Computed values

[LAK on r²SCAN geometries] amorphous InGaZnO4 cooled from the melt at 270 K/ps, O atom (bonded to 2 In, 1 Ga and 1 Zn at 1.91 to 2.30 Å), defect-free, melt-quenched sample 1 (remark: such values missed their lab check; a learned potential made the glass): quadrupole coupling C_Q of ¹⁷O = -2.52 MHz
[HSE06 on r²SCAN geometries] In-Ga-Zn oxide (amorphous, 4:2:3 metal atomic ratio), O atom (bonded to 1 In, 1 Ga and 1 Zn; 3.70 Å from the defect) at an O vacancy (charge +2; the missing O was bonded to 2 In and 2 Zn; nearest metals Zn at 2.3 Å, In at 2.5 Å, Zn at 2.6 Å, In at 3.1 Å and In at 3.3 Å) (remark: such values missed their lab check; a learned potential made the glass): quadrupole coupling C_Q of ¹⁷O = 4.38 MHz
[HSE06 on r²SCAN geometries] In-Ga-Zn oxide (amorphous, 1:3:6 metal atomic ratio), O atom (bonded to 2 Ga and 2 Zn; 2.66 Å from the defect) at an O vacancy holding one H (charge -1; as H on metal; the missing O was bonded to 1 In, 1 Ga and 2 Zn; nearest metals Ga at 1.9 Å, Zn at 2.0 Å, Zn at 2.3 Å, In at 2.9 Å and Zn at 3.5 Å) (remark: such values missed their lab check; a learned potential made the glass; it may ionize in a larger cell; metals trap two of the electrons, and in HSE06 such forms are almost never as stable as charge +1): quadrupole coupling C_Q of ¹⁷O = -3.17 MHz
[r2SCAN] a-In-Zn-O (cation ratio In:Zn = 1:1), O atom (bonded to 3 In; to 4 In without the defect; 1.36 Å from the defect) at interstitial H (charge +1; as a hydroxyl; nearest metals In at 2.6 Å, In at 2.6 Å, In at 2.7 Å, In at 2.8 Å and In at 2.8 Å) (remark: such values missed their lab check; a learned potential made the glass; includes a lasting rearrangement of the glass): quadrupole coupling C_Q of ¹⁷O = -3.56 MHz, field-gradient asymmetry η = 0.88